First-principles data

Compound  Space group  Functional  E_form [eV per atom]
cubic CaNiSb  F-43m, no. 216  r2SCAN meta-GGA  -0.59
Na9CaZr24N36  P2/m  r2SCAN meta-GGA  -1.60